tetragonal OsIn3 [P4_2/mnm]; PET-OMAD-S (machine-learned potential); lowest optical-branch frequency at the BZ center (negative for an imaginary mode): 52.58 cm⁻¹
orthorhombic LaPtSnSi [Cmcm]; PET-OMat-S (machine-learned potential); lowest optical-branch frequency at the BZ center (negative for an imaginary mode): -29.61 cm⁻¹
trigonal RbPtO6I [P312]; r²SCAN; lowest optical-branch frequency at the BZ center (negative for an imaginary mode): 70.19 cm⁻¹
rhombohedral NaN3 [R-3m]; PBEsol; lowest optical-branch frequency at the BZ center (negative for an imaginary mode): 126.8 cm⁻¹; average electronic part of the relative permittivity: 2.346; polarization-averaged long-wavelength refractive index: 1.532; extraordinary minus ordinary refractive index: 0.430 [observed: electronic permittivity 2.2, refractive index 1.52 (along c), size of the birefringence 0.36 (at 589 nm)]